Computed values

* O1-NiO2 (space group P-3m1, no. 164), shear strain of +1.2% between the [1-100] and [0001] directions: HSE06+D3 mean distance to the nearest neighbour 1.846 Å, shortest distance from O to its first shell of neighbours 1.846 Å, longest distance from O to its first shell of neighbours 1.846 Å